Computed values

MgPt4Sn7(111) slab (P-43m, #215), slab: large | the study of adsorption in BEEF-vdW (on RPBE's structures) | spread of the adsorption energy of O over BEEF-vdW's ensemble: 0.60 eV | spread of the adsorption energy of CO over BEEF-vdW's ensemble: 0.14 eV | spread of the adsorption energy of O less that of CO over BEEF-vdW's ensemble: 0.68 eV
Sc2AsP (R-3m), (10-14) surface, slab: large | the study of adsorption in BEEF-vdW (on RPBE's structures) | spread of the adsorption energy of O over BEEF-vdW's ensemble: 0.25 eV
Ag8MgAl7O16 (C2/m), (24-1) surface | the study of adsorption in BEEF-vdW (on RPBE's structures) | spread of the adsorption energy of O over BEEF-vdW's ensemble: 0.15 eV | spread of the adsorption energy of OOH over BEEF-vdW's ensemble: 0.33 eV | spread of the adsorption energy of O less that of OOH over BEEF-vdW's ensemble: 0.28 eV